Computed values

## cubic magnesium telluride (MgTe) (F-43m, #216)
r2SCAN results
directionally averaged lattice thermal conductivity κL at room temperature: 19.14 W m⁻¹ K⁻¹
isotropic average of the lattice thermal conductivity tensor at room temperature in the absence of isotopic disorder: 20.32 W m⁻¹ K⁻¹

## tetragonal aluminum gallium nitride AlGaN2 (P-4m2, #115), m/n superlattice, m = 4, n = 4
PBEsol results
directionally averaged lattice thermal conductivity κL at room temperature: 94.42 W m⁻¹ K⁻¹
lattice thermal conductivity perpendicular to the c axis at room temperature: 114.9 W m⁻¹ K⁻¹
c-axis lattice thermal conductivity at room temperature: 53.40 W m⁻¹ K⁻¹
isotropic average of the lattice thermal conductivity tensor at room temperature in the absence of isotopic disorder: 102.8 W m⁻¹ K⁻¹

## trigonal magnesium cadmium selenide MgCd3Se4 (P3m1, #156)
PET-OMat-S (machine-learned potential) results
directionally averaged lattice thermal conductivity κL at room temperature: 5.675 W m⁻¹ K⁻¹
lattice thermal conductivity perpendicular to the c axis at room temperature: 6.096 W m⁻¹ K⁻¹
c-axis lattice thermal conductivity at room temperature: 4.831 W m⁻¹ K⁻¹
isotropic average of the lattice thermal conductivity tensor at room temperature in the absence of isotopic disorder: 5.811 W m⁻¹ K⁻¹

## alpha-gallium nitride
PET-OMAD-S (machine-learned potential) results
directionally averaged lattice thermal conductivity κL at room temperature: 209.5 W m⁻¹ K⁻¹
lattice thermal conductivity perpendicular to the c axis at room temperature: 212.4 W m⁻¹ K⁻¹
c-axis lattice thermal conductivity at room temperature: 203.7 W m⁻¹ K⁻¹
isotropic average of the lattice thermal conductivity tensor at room temperature in the absence of isotopic disorder: 276.9 W m⁻¹ K⁻¹
expt.: thermal conductivity = 2.2 W/(cm K) (n-type), thermal conductivity = 2 W/(cm K) (single crystal, 1e+18 carriers per cm³, in the basal plane, 298 K, n-type, laser flash), thermal conductivity = 200 W/(m K) (along c)

## β-cristobalite silica (I-42d, #122), -2% [110] uniaxial strain
PBEsol results
remark: doubtful: two programs disagree under PBEsol
directionally averaged lattice thermal conductivity κL at room temperature: 10.63 W m⁻¹ K⁻¹
c-axis lattice thermal conductivity at room temperature: 10.14 W m⁻¹ K⁻¹
isotropic average of the lattice thermal conductivity tensor at room temperature in the absence of isotopic disorder: 10.64 W m⁻¹ K⁻¹
expt.: unstrained SiO2 (amorphous, fused quartz glass): thermal conductivity = 1.4 W/(m K); unstrained SiO2 (low quartz, P3121): thermal conductivity = 10.4 W/(m K) (single crystal, along c, 298 K)

## trigonal Hg3Se2Te (P3m1, #156)
PBEsol results
remark: doubtful: two programs disagree under PBEsol
directionally averaged lattice thermal conductivity κL at room temperature: 1.103 W m⁻¹ K⁻¹
lattice thermal conductivity perpendicular to the c axis at room temperature: 1.047 W m⁻¹ K⁻¹
c-axis lattice thermal conductivity at room temperature: 1.216 W m⁻¹ K⁻¹
isotropic average of the lattice thermal conductivity tensor at room temperature in the absence of isotopic disorder: 1.106 W m⁻¹ K⁻¹

## zinc-blende ZnS
PBEsol results
remark: doubtful
directionally averaged lattice thermal conductivity κL at room temperature: 40.77 W m⁻¹ K⁻¹
isotropic average of the lattice thermal conductivity tensor at room temperature in the absence of isotopic disorder: 47.62 W m⁻¹ K⁻¹
expt.: thermal conductivity = 27 W/(m K) (m-ZnS grade)

## trigonal In4Ga2Sb3As3 (P3m1, #156)
PET-OMAD-S (machine-learned potential) results
remark: metallic, and in good metals electrons carry most of the heat; the lattice part leaves out scattering by electrons, so may be too high
directionally averaged lattice thermal conductivity κL at room temperature: 6.969 W m⁻¹ K⁻¹
lattice thermal conductivity perpendicular to the c axis at room temperature: 7.237 W m⁻¹ K⁻¹
c-axis lattice thermal conductivity at room temperature: 6.431 W m⁻¹ K⁻¹
isotropic average of the lattice thermal conductivity tensor at room temperature in the absence of isotopic disorder: 7.003 W m⁻¹ K⁻¹